Computed values

Ga5B3As8 (space group R3m, no. 160)
functional: PET-MAD-S 1.6 (machine-learned potential)
mean lattice thermal conductivity at 300 K: 28.98 W/(m K)
lattice thermal conductivity across the c axis at 300 K: 31.92 W/(m K)
lattice thermal conductivity along the c axis at 300 K: 23.11 W/(m K)
mean lattice thermal conductivity at 300 K with a single isotope of each element: 29.77 W/(m K)

ordered BeS0.5Se0.5 (space group P-4m2, no. 115), +1% equibiaxial strain in (100)
functional: vdW-DF3-opt2
volume: 16 Å³ per atom

LiC2O2 (space group C2/m, no. 12)
functional: PBEsol
remark: without LO-TO splitting
highest zone-center phonon frequency: 1831 cm⁻¹

Li2SnGeBr6 (space group R3)
functional: r2SCAN
remark: doubtful: this method may have relaxed the cell to another structure than the given one
volume: 30 Å³ per atom

BaB2HfO6 (space group R-3, no. 148)
functional: r2SCANh
calculated band gap: 6.3 eV

Fr2NaTlF6 (space group Fm-3m)
functional: r2SCAN+D4+SOC
calculated smallest direct gap: 3.894 eV

CuPtB2 (space group I-4m2, no. 119), at 4.5 GPa
functional: r2SCAN
calculated band gap: 0.0 eV

L12 titanium trialuminide (space group Pm-3m, no. 221), +0.5% equibiaxial strain in (001)
functional: r2SCAN
volume: 16 Å³ per atom

AlTiTa (space group P4/nmm)
functional: PBEsol
elastic constant C33: 189.5 GPa
elastic constant C44: 79.10 GPa
Drude plasma energy (mean over directions): 4.580 eV
Drude plasma energy (in the basal plane): 5.426 eV
Drude plasma energy (along c): 2.011 eV
resistivity times mean free path, ρλ (mean over directions): 9.175 10⁻¹⁶ Ω m²

Ti2WSi6 (space group C222, no. 21)
functional: r2SCAN
formation energy: -0.5 eV per atom

YSc2InN4 (space group Pmmm)
functional: PET-OMAD-S (machine-learned potential)
shear modulus (Hill average): 115.2 GPa
Young's modulus (Hill average): 286.0 GPa
Poisson's ratio (Hill average): 0.242
longitudinal speed of sound in a polycrystal: 7.579 km/s
transverse speed of sound in a polycrystal: 4.423 km/s
elastic Debye temperature: 632.2 K

ZnHfSb (space group P4/nmm, no. 129)
functional: HSE06
formation energy: -0.4 eV per atom